{"formula": "missing O atom with H added, near the boundary of amorphous Al2O3 on amorphous InGaZn4O7", "case": "1.9 Å from interface 1 on the amorphous Al2O3 side", "xc": "r2SCAN meta-GGA", "remark": "one site in one model; a lower structure may be missing; the passivant doesn't stay bonded at the defect; not checked against measurements", "energy of reaction for passivation, atoms referenced to H2 molecules, Fermi energy at midgap of a-InGaZn4O7 (negative = exothermic) [eV]": -1.02}
{"formula": "Ti at the coincidence interface of Ru(0001) with Ta-terminated WC-type TaN(0001)", "case": "one solute atom per 1.01 nm², matched at 16:13 surface cells, rotated by 13.9°, TaN strained by 2.2% and 2.2%", "xc": "RPBE", "remark": "the same calculation in r2SCAN missed its lab check; an idealized interface, with no sites tried inside the TaN; the conductor would break within itself first", "Rice-Wang change in work of separation per solute atom, solute on the TaN fracture surface (negative if embrittling) [eV]": 0.95}
{"formula": "gas-phase dissociation GeMe2(NH2) → GeMe(NH2) + CH3", "xc": "PBE0-D3(BJ)//ωB97X-D3(BJ)", "remark": "not checked against measurements", "D_0 [eV]": 1.55}
{"formula": "amorphous SiO2 with 4.1 OH per nm²", "case": "Mo(CO)6 adsorbed on a full inhibitor layer of methanesulfonic acid (bound by MeSO3H + OH* → CH3SO3* + H2O; 3.4 per nm²), less one molecule per cell,, 1.45 nm² cell, gas at 10 Pa", "xc": "transition-state theory on HSE06-D3(BJ)//r²SCAN+rVV10", "remark": "not checked against measurements; one patch of a glass that a learned potential made; the slab has a lower form; with estimated vibrations", "log10 of the equilibrium fractional coverage of the molecular (non-dissociated) precursor state at 250 °C, ignoring its reactions": -4.1}
{"formula": "rutile SnO2", "case": "zinc replacing tin, ground-state structure at each charge state q", "xc": "DD-r²SCAN", "remark": "not checked against measurements", "ε(-/2-) − E_v [eV]": 1.90, "dε(-1/-2)/dP, referenced to the VBM [meV/GPa]": -1, "rate of change with pressure of E_C − E_T for the (-1/-2) level [meV/GPa]": 55}
{"formula": "Al(CH3)I(ads) → Al(CH3)(ads) + I(ads) on Al-terminated Al3Ti(110)", "xc": "harmonic transition-state theory on RPBE//rev-vdW-DF2", "base-10 logarithm of the forward reaction rate constant in s⁻¹ at 200 °C": 11.9, "base-10 logarithm of the forward reaction rate constant in s⁻¹ at 300 °C": 12.0, "base-10 logarithm of the forward reaction rate constant in s⁻¹ at 400 °C": 12.0, "lg(k_rev/s⁻¹) at 300 °C, site-normalised, unit coverages": 11.7}
{"formula": "reaction RuCp(CO)* → Ru(CO)* + (Cp)* on Ru(0001)", "xc": "rev-vdW-DF2", "remark": "this method puts whole depositions too far uphill", "reaction energy with each species adsorbed separately [eV]": 0.11}
{"formula": "wurtzite AlN", "sg": "No. 186", "case": "nickel replacing aluminum", "xc": "r²SCAN with HSE06 band edges", "remark": "less sure for a partly filled d or f shell; the host's gap may be too narrow; this method missed its lab check", "ε(+/0) − E_v [eV]": 0.76, "E_c − ε(+/0) [eV]": 4.84, "ε(0/-) − E_v [eV]": 2.65, "E_c − ε(0/-) [eV]": 2.94, "ε(-/2-) − E_v [eV]": 4.78, "E_c − ε(-/2-) [eV]": 0.82}
{"formula": "non-resonant production of the Y⁺/Br⁻ ion pair by electron impact on gaseous YBr", "xc": "ωB97M-V//ωB97X-D3(BJ)", "remark": "not checked against measurements; a ground state's spin is unsure; spin-contaminated", "reaction threshold energy from thermochemistry at 0 K [eV]": 7.38}
{"formula": "gaseous MoH2Cl4", "case": "name: tetrachlorodihydridomolybdenum", "xc": "r²SCAN-D4//ωB97X-D3(BJ)", "remark": "not checked against measurements", "vertical detachment energy of the rearranged anion [eV]": 2.86}
{"formula": "C", "sg": "No. 227", "case": "substitutional fluorine impurity, q = -1, S = 2/2, without phonon–carrier scattering, n_def = 1×10²⁰ cm⁻³", "xc": "PBEsol (partly with r²SCAN force constants) + T-matrix and Boltzmann transport", "remark": "the same calculation in r2SCAN missed its lab check on dopants that give free carriers; leaves out scattering by the defect's spin or reorientation; from a small supercell, whose images affect the defect strongly", "lattice thermal conductivity at 300 K with a boundary scattering length of 20 nm [W m-1 K-1]": 63.1, "lattice thermal conductivity at 300 K with a boundary scattering length of 100 nm [W m-1 K-1]": 163, "lattice thermal conductivity at 300 K with a boundary scattering length of 1000 nm [W m-1 K-1]": 306}
{"formula": "amorphous TiO2 with 4.1 OH/nm²", "case": "tetrakis(dimethylamido)titanium adsorbed on a full inhibitor layer of (dimethylamino)trimethylsilane (bound by SiMe3(NMe2) + H* → SiC3H9* + C2H7N; 3.4 per nm²), 1.46 nm² surface unit cell", "xc": "rev-vdW-DF2//r²SCAN+rVV10", "remark": "not checked against measurements; one patch of a glass that a learned potential made", "energy of molecular adsorption, with negative values meaning bound [eV]": -0.59}